Simulation summary

Ga₂PdLa (Cmmm, orthorhombic); DFT-r2SCAN; ε″ (interband, 3 eV): 8.3; ε″ (interband, 5 eV): 8.2
Pd₂SrBaAs₂ (P3̄m1, trigonal); r²SCAN+rVV10; ε″ (interband, 3 eV): 4.0; ε″ (interband, 5 eV): 5.4
Zr₃GeO (Cmcm, orthorhombic); DFT-r2SCAN; ε″ (interband, 0.5 eV): 55; ε″ (interband, 0.75 eV): 45; ε″ (interband, 1 eV): 34; ε″ (interband, 1.25 eV): 27; ε″ (interband, 1.5 eV): 23; ε″ (interband, 2 eV): 20
Ga₂IrNi (P4/mmm, tetragonal); DFT-r2SCAN; ε″ (interband, 0.5 eV): 59; ε″ (interband, 0.75 eV): 20; ε″ (interband, 1 eV): 18; ε″ (interband, 1.25 eV): 28; ε″ (interband, 1.5 eV): 24; ε″ (interband, 2 eV): 12
Au₅Mg₄Ge (P4/mmm, tetragonal); DFT-r2SCAN; ε″ (interband, 0.5 eV): 107; ε″ (interband, 0.75 eV): 72; ε″ (interband, 1 eV): 45; ε″ (interband, 1.25 eV): 45; ε″ (interband, 1.5 eV): 35; ε″ (interband, 2 eV): 18
KHg (P-1); DFT-r2SCAN; ε″ (interband, 3 eV): 2.3; ε″ (interband, 5 eV): 3.8
CrTi₂Si₂ (P4/mbm, tetragonal); DFT-r2SCAN; ε″ (interband, 3 eV): 15; ε″ (interband, 5 eV): 8.6
Cu₂Y₂La (P4/mbm, tetragonal); DFT-r2SCAN; ε″ (interband, 0.5 eV): 80; ε″ (interband, 0.75 eV): 56; ε″ (interband, 1 eV): 42; ε″ (interband, 1.25 eV): 31; ε″ (interband, 1.5 eV): 26; ε″ (interband, 2 eV): 13